[r2SCAN] In2S3 (space group I41/amd), (110) surface, ending in half a plane of In3S6 over In: outer atoms move out from slab middle (In) = -0.31 Å